Calculated properties

According to r²SCAN, an O atom (bonded to 1 In, 1 Ga and 2 Zn; 3.04 Å from the defect) at an O vacancy holding one H (charge -1; as H on metal; the missing O was bonded to 1 In, 1 Ga and 1 Zn; nearest metals In at 1.9 Å, Ga at 2.1 Å, Zn at 2.1 Å, Ga at 2.8 Å and Ga at 3.2 Å) in InGaZnO4 (amorphous) (remark: not checked against measurements; a learned potential made the glass; it may ionize in a larger cell; metals trap two of the electrons, and in HSE06 such forms are almost never as stable as charge +1; without the cell's charged background, about 0.2 eV higher per unit of positive charge; with the core hole its sign may differ) has an initial-state O 1s binding-energy shift (relative to its element's mean in the defect-free film) of 0.15 eV and an initial-state O 1s binding-energy shift (relative to the same atom without the defect) of 0.03 eV.
According to rev-vdW-DF2//r2SCAN+rVV10, the reaction CH3* → CH2* + H* (decomposition of an adsorbed fragment; the group's H moves to a surface Si atom that is two bonds from its site) at two neighbouring top atoms (Si-CH3 and bare Si) on 4H-SiC(0001) that is otherwise covered with H (surface cell area 0.98 nm²) (remark: not checked against measurements) has a reaction energy of 0.65 eV.